Simulation summary

model 2 of the amorphous HfO2/amorphous SiO2 heterostructure, Hf atom (bonded to 7 O at 2.08 to 2.42 Å; 6.0 Å into the amorphous HfO2 from the interface) in a stack
functional: HSE06
remark: one small model of the interface
q_IAO(Hf) in the ground state: 1.53 e

HfO2/SiO2 on Si(110), Hf atom (bonded to 6 O at 2.01 to 2.20 Å; 5.0 Å into the amorphous HfO2 from the SiO2/HfO2 interface nearest the channel's upper face) in a stack
functional: HSE06
remark: one small model of the interface
q_IAO(Hf) in the ground state: 1.56 e

amorphous HfO2 on monolayer MoS2, Hf atom (bonded to 7 O at 2.01 to 2.28 Å and 1 H at 2.27 Å; bonded to the added H; 5.7 Å into the amorphous HfO2 from the interface) at interstitial H (charge +1; 3.7 Å into the amorphous HfO2 from the interface) in a stack
functional: HSE06 on HSE06+D3(BJ) geometries
remark: one small model of the interface
q_IAO(Hf) in the ground state: 1.54 e

bilayer of a-HfO2 on top of a-InGaZn4O7, Hf atom (bonded to 7 O at 2.04 to 2.63 Å; 3.1 Å into the amorphous HfO2 from the interface) in a stack
functional: HSE06
remark: one small model of the interface
q_IAO(Hf) in the ground state: 1.43 e